Task: estimate the LDA result for ordered WSi$_{0.5}$Ge$_{1.5}$ in No. 5 (on the lattice of Ti2SiGe3).
Answer: average DOS within approximately ±0.2 eV of the Fermi level 0.389 states/eV per atom

Task: estimate the optB88-vdW result for Zn$_{2}$RuSc$_{2}$ in No. 139 (remark: doubtful).
Answer: average DOS within approximately ±0.2 eV of the Fermi level 0.326 states/eV per atom

Q: What does AM05 give for C15 NbCr2 in Fd-3m (+1.2% uniaxial strain along [110])?
A: The average DOS within approximately ±0.2 eV of the Fermi level is 1.177 states/eV per atom.

Q: What does PBEsol give for CoYLa in No. 71 (at 4 GPa) (remark: doubtful: the average over energy may be far from the value at the Fermi level itself, and can even change the other way)?
A: The average DOS within approximately ±0.2 eV of the Fermi level is 0.908 states/eV per atom.

Q: What does PBEsol give for Ti2NbAl5 in I4/mmm?
A: The average DOS within approximately ±0.2 eV of the Fermi level is 0.622 states/eV per atom, the Voigt–Reuss–Hill shear modulus is 80.17 GPa, the polycrystalline Young's modulus (Hill) is 198.4 GPa, the elastic constant C$_{11}$ is 193.2 GPa, the elastic constant C$_{12}$ is 100.5 GPa and the elastic constant C$_{13}$ is 85.22 GPa.

Task: estimate the r²SCAN+rVV10 result for In$_{3}$Ni$_{2}$RuMg$_{3}$ in No. 189.
Answer: average DOS within approximately ±0.2 eV of the Fermi level 0.647 states/eV per atom

Q: What does LAK give for Ag$_{2}$AuY$_{3}$ in No. 164?
A: The average DOS within approximately ±0.2 eV of the Fermi level is 0.631 states/eV per atom.

Q: What does r²SCAN+SOC give for CuAuLa$_{2}$ in No. 225?
A: The average DOS within approximately ±0.2 eV of the Fermi level is 0.769 states/eV per atom and the mean Fermi velocity ⟨v$_{F}$⟩ is 4.307 10⁵ m/s.